We ran HSE06 ΔSCF on r2SCAN+rVV10 geometries on a surface Mg atom (bonded to 3 O, and to F of the adsorbate; 0.6 Å above the adsorbate-free surface's top heavy atom) beside reacted XeF2 (split into Xe (with no bond to the surface) and 2 × F (on Mg)) on clean MgO(100) slab (adsorbate coverage of 0.71 per nm²) (remark: its lab check passed, but had no case like this; its calibration, in a metal, may not carry over; other products may be lower) and found that its Mg 2p3/2 core ionization energy (relative to the vacuum level of the surface with no adsorbate, calibrated using one experimental peak) is 54.48 eV.